Calculated properties

B at the Σ11 (113)[11̄0] symmetric tilt grain boundary in fcc Ir, interstitial impurity, 1.17 impurity atoms per nm² by LAK + Landauer transport (remark: the same calculation in r2SCAN missed its lab check on pure metals' clean boundaries; may not be converged) -> solute-induced increase in specific grain boundary resistance -0.001 fΩ m², RA product 0.298 fΩ m², mean probability of electron backscattering at the interface 37.4 %, specific Landauer conductance (per unit area) 1.255 ×10¹⁵ S/m²
NH adsorbed on N/Ti-terminated TiN(100), slab cell with a surface area of 1.07 nm² by rev-vdW-DF2 (remark: not checked against measurements; the surface itself rearranges) -> average formation energy per adsorbed species at 8.4 per square nanometre, relative to NH₃ and H₂ in the gas phase 0.91 eV, average formation energy per adsorbed species at 9.3 per square nanometre, relative to NH₃ and H₂ in the gas phase 0.95 eV
ring-closed CH(SiH)CHCHCHCH adsorbed on the silicon-terminated (101̄2) face of NbSi₂ by rev-vdW-DF2 -> longest C-C bond length in the adsorbate 1.56 Å
amorphous oxide with a metal composition of In:Ga:Zn = 4:2:3, Zn atom (bonded to 4 O at 1.95 to 2.08 Å), quenched, defect-free, sample ID 2 by LAK on r2SCAN geometries (remark: such values missed their lab check; a learned potential made the glass) -> C_Q (e²qQ/h) of ⁶⁷Zn -16.8 MHz
gaseous ZrCl(NH2)3, name: triamidochlorozirconium by r2SCAN-D4//ωB97X-D3(BJ) (remark: not checked against measurements; the ion is at best metastable) -> E(neutral) − E(anion) at the anion's equilibrium geometry 0.91 eV
gas-phase reaction PH2(SiH3) → PH2 + SiH3 by ωB97M(2)//PBE0-D3(BJ) -> DH_298 (bond dissociation enthalpy) 301.0 kJ mol⁻¹
polar orthorhombic (Pca21) ZrO₂ with Ga on 6.25% of the cation sites and Ta on 6.25% of the cation sites, zero stress, one Zr₂₈Ga₂Ta₂O₆₄ special quasirandom structure (SQS) by r2SCAN+rVV10 (remark: not checked against measurements) -> B_H 193 GPa, polycrystalline shear modulus in the Hill approximation 100 GPa
clean Nb(110), etch step CH3Cl(g) → CH3 (on 3 Nb) + Cl (on 3 Nb) (CH3Cl breaking its C-Cl bond), 1.23 nm² slab cell by r2SCAN+rVV10 (remark: not checked against measurements; a structure isn't fully relaxed) -> E(TS) − E(adsorbed state) 0.02 eV, energy of the transition state relative to the isolated reactants -0.84 eV, barrier height for the reverse reaction 3.35 eV
gas-phase reaction B(NiPr2)3 → B(NHiPr)(NiPr2)2 + propene by PBE0-D3(BJ) (remark: not checked against measurements) -> ΔH_rxn at 298 K 43.5 kJ mol⁻¹, reaction entropy at 298 K and 1 bar 227 J/(mol K)
the gas-phase reaction HfCp2Cl2 + SiH3NHSiH3 → Hf(N(SiH3)2)Cp2Cl + HCl, second reactant: a molecular model of an imide bridge; surface modeled: silicon nitride by ωB97X-D3(BJ) -> length of the newly formed Hf–N bond in the first product 2.09 Å, MBO of the newly formed Hf–N bond in product 1 0.88, Hirshfeld charge of Hf in the first product 0.57 e, r(H–Cl) for the bond formed in the second product 1.28 Å, Mayer bond order between the newly bonded H and Cl atoms in the second product 0.99
dissociative electron attachment to gas-phase TaH₂F₂ yielding F⁻ and TaH₂F by B2GP-PLYP-D3(BJ)//ωB97X-D3(BJ) (remark: not checked against measurements) -> thermodynamic threshold (T = 0 K) 3.33 eV
Cu (No. 225), Ti-C pair (Ti on Cu's site and interstitial C), supercell, N_sites = 108 by r2SCAN -> d(Ti–C) in the lowest-energy structure found 1.93 Å
polar orthorhombic (Pca21) HfO₂ with Ga on 12.5% of the cation sites and Nb on 12.5% of the cation sites, fully relaxed, one Hf₂₄Ga₄Nb₄O₆₄ special quasirandom structure (SQS), single-domain, x_1 along the long axis and x_3 along P, with P referenced to fluorite by r2SCAN+rVV10 (remark: not checked against measurements; functionals disagree widely) -> piezoelectric constant e33 -1.86 C/m2
P2O5-SiO2 glass with an atomic ratio Si:P of 8:1 (model composition Si₃₂P₄O₇₄), reaction Si-O + HBr → Si-Br + H-O of one molecule with one Si-O bond, single typical site: bond length 1.61 Å, Si under attack with 4 O neighbors, departing O with 2 Si neighbors and a bond angle of 158° by PBE0-D3(BJ) on r2SCAN+rVV10 geometries (remark: not checked against measurements; the glass is a bond-switching model) -> reactant complex energy with respect to the isolated molecule and the empty glass -0.19 eV
amorphous form of InGaZnO₄, Zn atom (neighbours O at 1.94, 1.96 and 2.07 Å; H at 1.62 Å; nearest metal Ga at 2.85 Å; 1.62 Å from the defect) at interstitial H (charge -1; as H on metal; nearest metals Zn at 1.6 Å, Ga at 1.8 Å, Ga at 2.7 Å, In at 3.1 Å and Ga at 3.3 Å) by r2SCAN (remark: not checked against measurements; a learned potential made the glass; usually not the lowest form at this charge; without the cell's charged background, about 0.2 eV higher per unit of positive charge; with the core hole its sign may differ) -> initial-state Zn 1s binding energy relative to the average for zinc in the defect-free film 0.53 eV, initial-state Zn 1s core-level binding energy shift relative to the same atom in the defect-free structure 0.09 eV
interstitial O in a stack of monoclinic HfO₂(001) sandwiched between TaN(001) electrodes, 3.4 angstrom beneath interface no. 1 within the electrode, 7.5×10¹³ per square centimetre by r2SCAN (remark: one site in one model; includes a wider rearrangement of the stack; not checked against measurements) -> formation energy with the electron reservoir at the electrode Fermi level and O₂ molecules as the atomic reservoir -2.30 eV
reaction Co(CH3C(CH2)CH3)Cl* → CoCl* + CH3C(CH2)CH3* on Al/Co-terminated CoAl(110) by r2SCAN+rVV10//rev-vdW-DF2 (remark: this method puts whole depositions too far uphill; the energy of spin polarization is rev-vdW-DF2's; the program warned about an electronic state; the slab's lower magnetic state isn't used) -> ΔE_rxn (species adsorbed separately) -0.06 eV
amorphous oxide of In and Zn in the atomic ratio 2:1, In atom (bonded to 5 O; 3.29 Å from the defect) at interstitial H (charge -1; as a hydroxyl; nearest metals Zn at 2.5 Å, Zn at 2.6 Å, In at 2.6 Å, In at 2.6 Å and In at 2.8 Å) by HSE06 on r2SCAN geometries (remark: such values missed their lab check, which had only other elements; a learned potential made the glass; it may ionize in a larger cell; metals trap two of the electrons, and in HSE06 such forms are almost never as stable as charge +1; includes a lasting rearrangement of the glass) -> ¹¹⁵In quadrupolar coupling constant C_Q 94 MHz
CHNH₂* → CNH₂* + H* on the Si-terminated Mo₃Si(110) surface by rev-vdW-DF2 -> breaking C-H bond distance at the TS 1.63 Å, modulus of the imaginary harmonic frequency of the transition structure on a rigid slab 803 cm⁻¹, net Bader charge on the adsorbate in the activated complex -1.15 e, ZPE correction to the forward barrier -0.16 eV
a-SiO₂ with an OH site density of 4.1 sites/nm², reaction O-H* + Ru(chd)(CO)3 → O-Ru(CO)3(chd·H)* (Ru(chd)(CO)3 = tricarbonyl(1,3-cyclohexadiene)ruthenium) at a full inhibitor layer of butylphosphonic acid (bound by BuPO3H2 + OH* → PC4H10O3* + H2O; 3.4 per nm²), 10 Pa gas pressure, 1.45 nm² cell by transition-state theory on optB88-vdW//r2SCAN+rVV10 (remark: not checked against measurements; from a constrained structure, not a true saddle; one patch of a glass that a learned potential made; the final products' energy is unknown; the slab has a lower form; with estimated vibrations) -> common logarithm of the net per-site reaction rate in s⁻¹ at 150 °C, competition from other reactions ignored -52.7, common logarithm of the net per-site reaction rate in s⁻¹ at 250 °C, competition from other reactions ignored -43.0, common logarithm of the net per-site reaction rate in s⁻¹ at 350 °C, competition from other reactions ignored -36.3
the gas-phase reaction SbH2(OEt) → SbH2(OH) + C2H4 by r2SCAN-D4//PBE0-D3(BJ) (remark: not checked against measurements) -> ΔH_rxn at 298 K 69.3 kJ mol⁻¹
surface reaction AlHF_ads → AlF_ads + H_ads on single-crystal Rh(111) by r2SCAN+rVV10//rev-vdW-DF2 (remark: this method puts whole depositions too far uphill; a bond is so stretched that an adsorbate may be little more than its pieces; the slab's lower magnetic state isn't used) -> ΔE_rxn (species adsorbed separately) -0.04 eV
amorphous oxide with a metal composition of In:Ga:Zn = 5:1:3, In atom (bonded to 6 O; 3.51 Å from the defect) at an O vacancy holding one H (charge +1; as H on metal; the missing O was bonded to 3 In and 1 Zn; nearest metals In at 2.0 Å, In at 2.2 Å, Zn at 2.2 Å, In at 2.7 Å and In at 3.5 Å) by r2SCAN (remark: such values missed their lab check, which had only other elements; a learned potential made the glass) -> ¹¹⁵In quadrupolar coupling constant C_Q -231 MHz, asymmetry parameter of the nuclear quadrupole interaction 0.63
the gas-phase reaction cyclo[C(CH2CH3)(SiH3)CHCHCHCH] → cyclo[C(CHCH3)CHCHCHCH] + SiH4 by ωB97M(2)//PBE0-D3(BJ) (remark: the same calculation in ωB97M-V missed its lab check on main-group barriers) -> activation enthalpy ΔH‡ at 298 K, one step 286.6 kJ mol⁻¹